According to LDA, a 2D sheet of indium monosulfide (in-plane uniaxial ε = +1.5%, ⊥ shortest lattice translation) has an electron affinity of 4.85 eV.
At the PET-OMAD-S+D3(BJ) (machine-learned potential) level, ordered AlSe0.5S0.5 (space group P-6m2, #187) (-2.25% biaxial strain parallel to (0001), zero out-of-plane strain) (remark: without LO-TO splitting) shows a highest zone-center phonon of 500 cm-1.
According to rSCAN, Fe2SrP2 (space group I4/mmm, #139) (remark: doubtful: it includes the strain energy of another functional's geometry) has a formation energy of -0.71 eV/atom.
At the PBEsol level, HgCaBr3 (space group R3c, #161) shows a formation energy of -1.34 eV/atom.